Computed values

| formula | case | functional | remark | result |
|---|---|---|---|---|
| the reaction HCl* → Cl* + H* on Si-terminated tetragonal WSi2(112) precovered with 8.0 Cl per nm² | 1.24 nm² cell | harmonic transition-state theory on rev-vdW-DF2 | this method missed its lab check on clean surfaces' barriers; the layer has a lower arrangement that the search missed; the surface itself rearranges; counts from the reactant's rearranged layer; may include a further rebuilding of the surface | log10 of the reaction probability per collision from the gas (300 °C, if the layer doesn't block it) -5.4 |
| ferroelectric orthorhombic ZrO₂ | Zr-site B | DFT-HSE06 | a further charge may be stable; not checked against measurements | highest stable charge 2 e |
| a single Zn adatom on bare β-Mo2N(001) | - | r²SCAN+rVV10 | this method missed its lab check on barriers; the slab's magnetism may be an artefact | hopping diffusion barrier in the easiest direction 0.866 eV; hopping diffusion barrier in the second easiest direction 0.904 eV |
| product complex of the gas-phase ligand exchange SiH2I2 + Al(N(CH3)2)3 → SiH2IN(CH3)2 + Al(N(CH3)2)2I | total electron spin 0 | PW6B95-D3(BJ)//ωB97X-D3(BJ) | not checked against measurements | enthalpy at 298 K relative to the separated reactants -178.7 kJ/mol |
| a-GaZnO (Ga:Zn = 1:2) | Zn atom (bonded to 4 O; 3.54 Å from the defect) at an O vacancy (charge +2; the missing O was bonded to 1 Ga and 3 Zn; nearest metals Ga at 1.8 Å, Zn at 2.2 Å, Zn at 2.3 Å, Zn at 2.3 Å and Zn at 3.1 Å) | DFT-r2SCAN | such values missed their lab check; a learned potential made the glass | quadrupole coupling C_Q of ⁶⁷Zn -27.8 MHz; field-gradient asymmetry η 0.51 |
| amorphous 1:3:6 indium-gallium-zinc oxide | O atom (of a hydroxyl; neighbours Zn at 1.98 Å (which has 4 O), Zn at 2.15 Å (5 O), In at 2.33 Å (6 O); H at 0.983 Å; 0.98 Å from the defect) at interstitial H (charge +1; as a hydroxyl; nearest metals Zn at 2.4 Å, Zn at 2.4 Å, Zn at 2.5 Å, In at 2.8 Å and Ga at 2.8 Å) | LAK on r²SCAN geometries | such values missed their lab check; a learned potential made the glass; includes a lasting rearrangement of the glass | quadrupole coupling C_Q of ¹⁷O -5.47 MHz; field-gradient asymmetry η 0.59 |
| amorphous 1:2:1 indium-gallium-zinc oxide | Ga atom (bonded to 4 O at 1.82 to 1.86 Å), defect-free, melt-quenched sample 7 | r²SCAN with semicore states | such values missed their lab check; a learned potential made the glass | quadrupole coupling C_Q of ⁷¹Ga 12.9 MHz |
| bare Ge(100), with buckled dimers (p(2×2)) | surface Ge atom (bonded to 3 Ge, and to Cl of the adsorbate; 0.7 Å below the adsorbate-free surface's top heavy atom) beside intact adsorbed TaCl5, coverage 0.78 per nm² | r²SCAN on r²SCAN+rVV10 geometries | - | Bader charge of Ge (ground state) 0.28 e; Bader charge of Ge (with the core hole, counting its charge) 0.04 e |